{"compound": "hexagonal SnRh", "space_group": "P6₃/mmc, No. 194", "method": "AM05", "density of states at the Fermi level [states/eV per atom]": 0.346, "mean Fermi velocity [10⁵ m/s]": 8.261}
{"compound": "hexagonal AlInCu₂Fe₂", "space_group": "P6̄m2, No. 187", "method": "PW91", "density of states at the Fermi level [states/eV per atom]": 0.992, "spin polarisation near the Fermi level [%]": -64.49, "largest spin moment on one atom [μB]": 2.326}
{"compound": "orthorhombic WNbSi₄", "space_group": "F222, No. 22", "method": "PBE", "density of states at the Fermi level [states/eV per atom]": 0.487}
{"compound": "MgFeAu", "space_group": "Amm2", "system": "at 5 GPa", "method": "PBEsol", "density of states at the Fermi level [states/eV per atom]": 0.785, "spin polarisation near the Fermi level [%]": -60.88, "largest spin moment on one atom [μB]": 2.659}
{"compound": "Ti2NiSn", "space_group": "Ama2", "method": "PBE", "density of states at the Fermi level [states/eV per atom]": 0.906}
{"compound": "trigonal CuMgSe₂", "space_group": "P3m1, No. 156", "system": "+1.5% shear, axes [112̄0] and [0001]", "method": "PW91", "density of states at the Fermi level [states/eV per atom]": 0.604, "mean Fermi velocity [10⁵ m/s]": 3.217}
{"compound": "L12 Ni₃Fe", "system": "uniaxial strain ε = +1% along [001]", "method": "r2SCAN", "density of states at the Fermi level [states/eV per atom]": 0.623, "spin polarisation near the Fermi level [%]": -58.66, "largest spin moment on one atom [μB]": 3.188, "energy relative to the unstrained cell [meV/atom]": 0.531, "uniaxial stress, positive in tension [GPa]": 1.709, "experiment": "unstrained Ni3Fe (Cu3Au type, Pm-3m): ordered moment = 2.99 μB (for Fe, ordered state)"}
{"compound": "monoclinic Zr₂Hf₃N₅", "space_group": "C2/m, No. 12", "system": "uniaxial strain ε = -1.6% along [001]", "method": "PBE", "density of states at the Fermi level [states/eV per atom]": 0.302, "energy relative to the unstrained cell [meV/atom]": 4.308, "uniaxial stress, positive in tension [GPa]": -7.498}